- monoclinic AgAl₂BrTe₃ in Cm: r²SCAN + SOC r2SCAN band gap with spin-orbit coupling 1.66 eV
- monoclinic GeN₄Sr₄ in C2/c: r²SCAN + SOC r2SCAN band gap with spin-orbit coupling 1.41 eV
- orthorhombic N₂O₃Zr₃ in Cmc2₁: r²SCAN + SOC r2SCAN band gap with spin-orbit coupling 3.24 eV
- tetragonal Bi₂CdO₂Se₂ in P4₂/nmc: r²SCAN + SOC r2SCAN band gap with spin-orbit coupling 1.09 eV